First-principles data

DFT-LDA run on CoRuNi3Si10 (Imm2) finished: mean atomic volume = 13.0 Å³ per atom
DFT-LDA run on Mg4AlSb (R-3m), (11-20) surface, 4.7 Å film (remark: doubtful: it includes the strain energy of another functional's geometry) finished: surface energy per unit area = 0.64 J/m^2
DFT (PBE) run on YTiO3 (R3c) finished: density = 5.034 g/cm³, average nearest-neighbor distance ⟨d_NN⟩ = 2.064 Å, lattice parameter a = 5.482 Å, unit cell dimension c = 14.05 Å, avg. distance from Y to its 6 NNs = 2.303 Å, avg. distance from Ti to its 6 NNs = 2.061 Å
PET-OMat-S (machine-learned potential) run on Ti2Co3Al3 (R3m) (remark: without LO-TO splitting) finished: highest-frequency Γ mode without LO–TO splitting = 333 cm^-1
DFT-LDA run on beta-SiC (110) surface, 12.4 Å film, hydrogen-capped finished: IP = 5.21 eV
HSE06 hybrid DFT run on Mg3STe2 (P-3m1) finished: calculated energy gap = 1.10 eV
DFT (PBE) run on Ga2AlAs2Sb (I-4m2) finished: θ_D^el = 306.2 K
DFT-LDA run on TiAg (P4/nmm), neutral V_Ag center, 32-atom cell finished: average outward movement of the atoms coordinating the defect site = -0.032 Å, largest displacement magnitude among host-lattice atoms = 0.047 Å